At the r²SCAN+rVV10 level, Tl3NpTi2Te6 (space group C2/m) shows a mean Tl Bader volume of 31.1 Å^3, a mean Np Bader volume of 23.5 Å^3, a mean Ti Bader volume of 12.6 Å^3 and a mean Te Bader volume of 39.0 Å^3.